Calculated properties

HfZr3N4 (P-3m1) by r²SCAN → mean linear thermal expansion at 300 K in the full quasi-harmonic approximation by r2SCAN 6.3 10⁻⁶/K, share of the positive part of the expansion at 300 K that modes with a negative Grüneisen parameter cancel, by r2SCAN 0.00 %